{"formula": "BiBa6P3", "sg": "P2_1/m", "xc": "r2SCAN+rVV10", "mh* (∥ b) [m_e]": 0.20, "hole mass 13° off the ab-plane normal [m_e]": 2.5, "mh at 13° to [100] [m_e]": 4.3}
{"formula": "AuCsSiH6", "sg": "P1", "xc": "r²SCAN", "hole mass 14° off the ab-plane normal [m_e]": 4.3, "hole mass mh at 22 degrees from [1−10] [m_e]": 8.0, "hole mass mh at 20 degrees from [110] [m_e]": 24}
{"formula": "C2H3AgN6O2", "sg": "P2_1/c", "xc": "r2SCAN+rVV10", "mh* (∥ b) [m_e]": 6.6, "hole eff. mass (4° from c) [m_e]": 13}
{"formula": "HoPmNa2S4", "sg": "P2/m", "xc": "r²SCAN", "a-axis hole effective mass [m_e]": 1.0, "mh* (∥ b) [m_e]": 1.0, "mh* (⊥ ab plane) [m_e]": 1.7}
{"formula": "ordered MnI0.5Br1.5", "sg": "P-3m1", "xc": "r2SCAN+U+rVV10", "hole effective mass mh* in the (001) plane [m_e]": 1.2}
{"formula": "Rb2NaNpSe4", "sg": "P2/m", "xc": "r2SCAN+rVV10", "mh* (∥ b) [m_e]": 1.4, "hole eff. mass (2° from c) [m_e]": 20}
{"formula": "C17H11Cl2CuN3", "sg": "P-1", "xc": "r2SCAN+rVV10", "mh at 2° to [100] [m_e]": 7.4, "hole effective mass at 14° from the b axis [m_e]": 46}
{"formula": "Ca2Li2CsBr7", "sg": "I4/mmm", "xc": "r2SCAN+rVV10", "hole effective mass mh* in the (001) plane [m_e]": 1.4}
{"formula": "NaK3Cs2Br6", "sg": "C2/m", "xc": "r2SCAN+rVV10", "mh* (∥ b) [m_e]": 7.0, "hole mass mh at 15 degrees from [101] [m_e]": 8.4, "hole mass mh at 14 degrees from [10−1] [m_e]": 11}
{"formula": "NpFr5O6", "sg": "C2/m", "xc": "r2SCAN+rVV10", "mh* along [101] [m_e]": 1.5, "mh* (∥ b) [m_e]": 1.8, "hole mass mh at 3 degrees from [10−1] [m_e]": 3.2}
{"formula": "Tl3SCl", "sg": "C2/m", "xc": "r2SCAN+rVV10", "mh* (∥ b) [m_e]": 0.43, "hole mass mh at 9 degrees from [10−1] [m_e]": 0.61, "hole mass mh at 9 degrees from [101] [m_e]": 0.96}
{"formula": "AcHF4", "sg": "Cmcm", "xc": "r²SCAN", "effective hole mass along the crystallographic c axis [m_e]": 4.2, "a-axis hole effective mass [m_e]": 4.5, "mh* (∥ b) [m_e]": 26}
{"formula": "TcMnO4Cl", "sg": "C2/m", "xc": "r2SCAN+U", "hole mass mh at 5 degrees from [101] [m_e]": 4.9, "hole mass mh at 3 degrees from [10−1] [m_e]": 9.2, "mh* (∥ b) [m_e]": 24}
{"formula": "SrCaV2O6", "sg": "Pmc21", "xc": "r2SCAN+U", "effective hole mass along the crystallographic c axis [m_e]": 3.7, "mh* (∥ b) [m_e]": 4.1, "a-axis hole effective mass [m_e]": 6.3}
{"formula": "BaTl2Te2", "sg": "R-3m", "xc": "r2SCAN+rVV10", "hole effective mass mh* in the (001) plane [m_e]": 0.29, "effective hole mass along the crystallographic c axis [m_e]": 0.64}
{"formula": "Ba2AmB6O12", "sg": "R-3", "xc": "r²SCAN", "hole effective mass mh* in the (001) plane [m_e]": 30}
{"formula": "MoScNa2O4", "sg": "P2/m", "xc": "r2SCAN+U", "mh* (∥ b) [m_e]": 1.8, "mh at 9° to [100] [m_e]": 4.3, "hole mass 9° off the ab-plane normal [m_e]": 9.5}
{"formula": "MgCr3S6O24", "sg": "R3", "xc": "r2SCAN+U", "hole effective mass mh* in the (001) plane [m_e]": 11, "effective hole mass along the crystallographic c axis [m_e]": 17}
{"formula": "Mn2SiO5", "sg": "Pnnm", "xc": "r2SCAN+U", "effective hole mass along the crystallographic c axis [m_e]": 2.1, "mh* (∥ b) [m_e]": 2.5, "a-axis hole effective mass [m_e]": 3.7}
{"formula": "V2YLuO8", "sg": "I-4m2", "xc": "r²SCAN", "hole effective mass mh* in the (001) plane [m_e]": 4.0, "effective hole mass along the crystallographic c axis [m_e]": 7.6}
{"formula": "AgLaGe2S6", "sg": "C2/c", "xc": "r²SCAN", "hole mass mh at 14 degrees from [10−1] [m_e]": 0.90, "mh* (∥ b) [m_e]": 2.7, "hole mass mh at 23 degrees from [101] [m_e]": 5.3}
{"formula": "RbNa2Cu3As2", "sg": "R-3m", "xc": "r²SCAN", "hole effective mass mh* in the (001) plane [m_e]": 0.38, "effective hole mass along the crystallographic c axis [m_e]": 1.3}
{"formula": "Mo2MnBaO8", "sg": "R-3", "xc": "r2SCAN+U", "hole effective mass mh* in the (001) plane [m_e]": 8.3}
{"formula": "HfCd2PbO6", "sg": "R3", "xc": "r²SCAN", "hole effective mass mh* in the (001) plane [m_e]": 3.0, "effective hole mass along the crystallographic c axis [m_e]": 5.2}
{"formula": "Na2LiRhH4", "sg": "Cmcm", "xc": "r²SCAN", "a-axis hole effective mass [m_e]": 0.26, "mh* (∥ b) [m_e]": 22, "effective hole mass along the crystallographic c axis [m_e]": 23}
{"formula": "Zn2HgTl3F9", "sg": "P-3m1", "xc": "r²SCAN", "hole effective mass mh* in the (001) plane [m_e]": 1.7, "effective hole mass along the crystallographic c axis [m_e]": 1.9}
{"formula": "Nb6MnK2Cl18", "sg": "R-3", "xc": "r2SCAN+U", "hole effective mass mh* in the (001) plane [m_e]": 17, "effective hole mass along the crystallographic c axis [m_e]": 4.9}
{"formula": "Al12CaSi4O27", "sg": "P-3", "xc": "r²SCAN", "hole effective mass mh* in the (001) plane [m_e]": 7.7, "effective hole mass along the crystallographic c axis [m_e]": 10}
{"formula": "DySrCsBr6", "sg": "P-31c", "xc": "r2SCAN+rVV10", "hole effective mass mh* in the (001) plane [m_e]": 12, "effective hole mass along the crystallographic c axis [m_e]": 5.0}
{"formula": "AlLiGeS4", "sg": "I-4", "xc": "r²SCAN", "hole effective mass mh* in the (001) plane [m_e]": 2.5, "effective hole mass along the crystallographic c axis [m_e]": 3.1}
{"formula": "Pd5Sr6O15", "sg": "C2", "xc": "r²SCAN", "a-axis hole effective mass [m_e]": 30, "mh* (∥ b) [m_e]": 41}
{"formula": "CoCu2Rb3F9", "sg": "Cm", "xc": "r2SCAN+U", "hole mass mh at 27 degrees from [10−1] [m_e]": 2.1, "mh* (∥ b) [m_e]": 4.1, "hole mass mh at 7 degrees from [101] [m_e]": 4.4}